Simulation summary

formula; space group; system; functional; remark; result; observed
AlC2Mo3 MAX phase; -; using the Mo3GaC2 cell parameters; HSE; -; bulk modulus 246 GPa; -
tetragonal As2CsMg4P; P4/mmm, no. 123; -; r²SCAN; -; "hole mass (harmonic mean over directions) 1.004 m_e; shear modulus (Hill average) 21.86 GPa; Young's modulus (Hill average) 53.23 GPa; elastic constant C11 88.56 GPa; elastic constant C12 14.97 GPa"; -
tetragonal Fe5Ta4Ti; P4/mmm, no. 123; under biaxial strain of -1.2% in the (001) plane; PBEsol+DMFT; -; "largest lasting moment of a d shell in the paramagnet 0.805 μB; largest instantaneous moment of a d shell 1.824 μB; mass enhancement of the quasiparticles 1.954"; -
cubic Fe2Y; Fd-3m, no. 227; -; r²SCAN; -; "density of states within about 0.2 eV of the Fermi level 1.053 states/eV per atom; spin polarisation near the Fermi level -70.81 %; largest spin moment on one atom 2.506 μB"; ordered moment 1.77 μB (cubic, for Fe, from net magnetization and neutron Y moment)
Sn2SiC; R3m; -; r²SCAN; -; "density 5.848 g/cm³; mean distance to the nearest neighbour 2.327 Å; lattice constant a 3.276 Å; lattice constant c 50.89 Å; mean distance from the Sn site to its 4 nearest neighbours 2.892 Å"; -
perovskite F3KNi; -; under biaxial strain of +0.75% in the (001) plane; GGA-PBEsol; -; magnetic moment 0.00 μB/atom; -
V3Zn2; I4/mmm; -; PET-MAD-S 1.6 (machine-learned potential); -; "elastic constant C11 261.1 GPa; elastic constant C12 77.13 GPa; elastic constant C13 119.5 GPa; elastic constant C33 275.1 GPa; elastic constant C44 66.72 GPa"; -
orthorhombic C2Cl4N3P; Cmcm, no. 63; at p = 0.5 GPa; rVV10; -; volume 18.4 Å³/atom; -
tetragonal Hf4MnPd3; P4/mmm, no. 123; -; r²SCAN; -; "density 12.97 g/cm³; mean distance to the nearest neighbour 2.813 Å; lattice constant a 3.221 Å; lattice constant c 13.42 Å; mean distance from the Hf site to its first shell of neighbours 2.963 Å"; -
rhombohedral Co5Cu3; R-3m, no. 166; -; WC; -; calculated band gap 0.00 eV; -
orthorhombic As3B2Ga; Imm2, no. 44; -; HSE; -; volume 16.2 Å³/atom; -
B2 MnRh; -; -; GGA-PBEsol; doubtful: a reported test of magnetic order or of stability may not show what is said of it; magnetic moment 2.02 μB/atom; -